First-principles data

We ran GGA-PBE on In2B3N3P2 (space group Cm) (under 5 GPa) and found that its atomic volume is 11.5 A^3/atom.